Computed values

[r²SCAN with semicore states] amorphous In-Ga-Zn-O (In:Ga:Zn = 1:1:4), O atom (bonded to 4 Zn at 1.93 to 2.04 Å), defect-free, quenched sample 4 (remark: such values missed their lab check; a learned potential made the glass; the sign means little, as η is near 1): ¹⁷O C_Q = 2.05 MHz
[HSE06 on r²SCAN geometries] low-density a-InGaZnO4 (ρ = 5.24 g/cm³), O atom (bonded to 2 In and 1 Ga at 1.81 to 2.12 Å), defect-free, quenched sample 8 (remark: such values missed their lab check; a learned potential made the glass): ¹⁷O C_Q = 5.72 MHz
[LAK on r²SCAN geometries] amorphous In-Ga oxide (In:Ga = 1:1), O atom (neighbours Ga at 1.93 Å (which has 3 O), Ga at 1.93 Å (6 O), In at 2.19 Å (6 O); 3.29 Å from the defect) at an O vacancy holding one H (charge -1; as H on metal; the missing O was bonded to 3 In and 1 Ga; nearest metals Ga at 1.7 Å, In at 1.8 Å, In at 2.5 Å, Ga at 3.6 Å and Ga at 3.7 Å) (remark: such values missed their lab check; a learned potential made the glass; metals trap two of the electrons, and in HSE06 such forms are almost never as stable as charge +1): ¹⁷O C_Q = -2.17 MHz, electric field gradient asymmetry parameter = 0.81
[r2SCAN meta-GGA] amorphous In2O3 (a-In2O3), O atom (bonded to 4 In; 3.43 Å from the defect) at an O vacancy holding one H (charge +1; as H on metal; the missing O was bonded to 3 In; nearest metals In at 1.6 Å, In at 2.2 Å, In at 2.4 Å, In at 3.1 Å and In at 3.8 Å) (remark: such values missed their lab check; a learned potential made the glass; includes a lasting rearrangement of the glass; the sign means little, as η is near 1): ¹⁷O C_Q = 1.85 MHz, electric field gradient asymmetry parameter = 0.93
[r2SCAN meta-GGA] non-crystalline Ga-Zn oxide of metal composition Ga:Zn = 5:1, O atom (bonded to 4 Ga; 2.86 Å from the defect) at interstitial H (charge -1; as a hydroxyl; nearest metals Ga at 2.3 Å, Zn at 2.8 Å, Ga at 3.0 Å, Ga at 3.1 Å and Ga at 3.1 Å) (remark: such values missed their lab check; a learned potential made the glass; metals trap two of the electrons, and in HSE06 such forms are almost never as stable as charge +1): ¹⁷O C_Q = -1.36 MHz, electric field gradient asymmetry parameter = 0.85
[HSE06 on r²SCAN geometries] amorphous In-Ga-Zn-O (In:Ga:Zn = 3:1:1), O atom (bonded to 3 In and 1 Zn; 3.25 Å from the defect) at an O vacancy (charge +2; the missing O was bonded to 2 In and 2 Zn; nearest metals In at 2.2 Å, In at 2.3 Å, Zn at 2.4 Å, Zn at 2.8 Å and Zn at 3.0 Å) (remark: such values missed their lab check; a learned potential made the glass): ¹⁷O C_Q = 3.70 MHz
[HSE06 on r²SCAN geometries] amorphous In-Ga-Zn oxide (In:Ga:Zn = 2:1:1), O atom (bonded to 3 In and 1 Ga at 1.93 to 2.26 Å), defect-free, quenched sample 6 (remark: such values missed their lab check; a learned potential made the glass): ¹⁷O C_Q = 1.73 MHz
[r2SCAN meta-GGA] amorphous In-Ga-Zn oxide (In:Ga:Zn = 5:1:3), O atom (bonded to 4 In; 3.82 Å from the defect) at an O vacancy holding one H (charge -1; as H on metal; the missing O was bonded to 1 Ga and 2 Zn; nearest metals Zn at 2.0 Å, Zn at 2.0 Å, Ga at 2.1 Å, In at 2.6 Å and Ga at 3.3 Å) (remark: such values missed their lab check; a learned potential made the glass; metals trap two of the electrons, and in HSE06 such forms are almost never as stable as charge +1): ¹⁷O C_Q = 0.98 MHz, electric field gradient asymmetry parameter = 0.61